| Compound | Case | Method | Remark | Isotropic ¹¹⁹Sn hyperfine coupling constant A_iso [MHz] | Axial component b of the tin-119 hyperfine tensor (A∥ = A_iso + 2b) [MHz] |
|---|---|---|---|---|---|
| monoclinic HfO2 | defect pair of Sn incorporated on the Hf sublattice and Ca incorporated on the Hf sublattice, charge -1, spin 1/2, about C1 symmetry, nucleus: Sn with 6 O at 2.00 to 2.13 Å, part of the defect, 2.0 Å from the atom with the most spin | DD-PBE0 on HSE06 geometries | this charge is never the stable one; the isotropic part lacks core polarization | 131 | 5.85 |